According to DFT (LDA), Ca2PdPt5Al4 in Cmmm has a formation energy referenced to the P6/mmm phases of CaPt3Al2 and CaPd3Al2 of -3.787 meV per atom.